Simulation summary

formula  case  theory  remark  isotropic ⁷⁵As hyperfine coupling a [MHz]  axial ⁷⁵As hyperfine coupling b (A∥ = a + 2b) [MHz]
zinc blende GaAs  oxygen–arsenic complex (O_As–As_Ga), charge 0, spin 1/2, about C3v symmetry, nucleus: As with 3 As at 2.49 Å, part of the defect and with the most spin  DD-PBE0 on HSE06 geometries  this charge is never the stable one; the cell is far too small for this state; the isotropic part lacks core polarization  553  15.3